First-principles data

Crystal, Case, Functional, Remark, "Loss of infrared intensity per cell, expressed as that of a single line of equal height [km/mol]"
amorphous InGaZnO4 slab bearing 6.9 OH per square nanometer of surface, "loss peak (mostly the O-H stretch of weakly hydrogen-bonded OH bonded to Ga and W) in the infrared difference spectrum (after less before, reacting groups only, field normal to the surface, 20 cm-1 line width) of the step O-WF5* + H2O → O-WF4(OH)* + HF (earlier: WF6 binds at O-H and loses F as HF), 1.2 nm² cell", r2SCAN+rVV10, "not checked against measurements; one small patch, and a learned potential made the glass; the product may have lower forms", 45
"hydroxylated α-Al2O3(0001), with 15.3 bridging OH per nm²", "loss peak (mostly the O-H stretch of weakly hydrogen-bonded OH bonded to two Al) in the infrared difference spectrum (after less before, reacting groups only, field normal to the surface, 20 cm-1 line width) of the step O-SiMe3* + ZnEt2 → O-ZnEt* + SiMe3Et (earlier: SiMe3(NMe2) binds at O-H and loses NMe2 as HNMe2), 1.4 nm² cell", r2SCAN+rVV10, not checked against measurements; the product may have lower forms, 54
hydroxylated m-HfO2(-111) (2.3 terminal OH and 2.3 μ-OH per nm²), "loss peak (mostly the O-H stretch of OH bonded to two Hf) in the infrared difference spectrum (after less before, reacting groups only, field normal to the surface, 20 cm-1 line width) of the step O-H* + RuCp2 → O-Ru(C5H5)* + CpH, 1.3 nm² cell", r2SCAN+rVV10, not checked against measurements; the product may have lower forms, 8.2
amorphous SiO2 with 4.1 OH per nm², "loss peak (mostly the antisymmetric C-H stretch of CH3 bonded to N) in the infrared difference spectrum (after less before, reacting groups only, field normal to the surface, 20 cm-1 line width) of the step O-H* + (O)2Hf(C5H5)(NMe2)* → (O)3Hf(C5H5)* + HNMe2 (earlier: HfCp(NMe2)3 binds at O-H and loses NMe2 as HNMe2, then the grafted group loses NMe2 as HNMe2 to another O-H), 1.5 nm² cell", r2SCAN+rVV10, "not checked against measurements; one small patch, and a learned potential made the glass; the product may have lower forms", 28
diamond C(111):H surface (one H per top-layer C), "loss peak (mostly the C-H stretch of CH bonded to three C) in the infrared difference spectrum (after less before, reacting groups only, field normal to the surface, 20 cm-1 line width) of the step C-H* + Hf(NMe2)4 → C-Hf(NMe2)3* + HNMe2, 0.9 nm² cell", r2SCAN+rVV10, not checked against measurements; the product may have lower forms, 54
clean Mo(110) surface, "loss peak (mostly the umbrella of CH3 bonded to O) in the infrared difference spectrum (after less before, reacting groups only, field normal to the surface, 20 cm-1 line width) of the step OMe* → O* + CH3* (earlier: OMe is adsorbed alone), 1.1 nm² cell", r2SCAN+rVV10, not checked against measurements; the product may have lower forms, 3.9
AlN(10-10) surface with each top-layer Al capped by one OH and each top-layer N by one H, "loss peak (mostly the O-H stretch of weakly hydrogen-bonded OH bonded to Al) in the infrared difference spectrum (after less before, reacting groups only, field normal to the surface, 20 cm-1 line width) of the step O-H* + MoO2Cl2 → O-MoO2Cl* + HCl, 0.9 nm² cell", r2SCAN+rVV10, not checked against measurements; the product may have lower forms, 54